Simulation summary

compound & functional & remark & log10 of the backward rate constant in s⁻¹ (300 °C, per site at unit coverages) \\
\hline
Mo(CH$_{3}$)F$_{5}$* + H* -> MoF$_{5}$* + CH$_{4}$* on Mo (110) & harmonic transition-state theory on r2SCAN+rVV10//rev-vdW-DF2 & the same calculation in rev-vdW-DF2 missed its lab check on barriers; only an estimate, as no saddle converged; a reactant or product has no intact minimum & -2.8 \\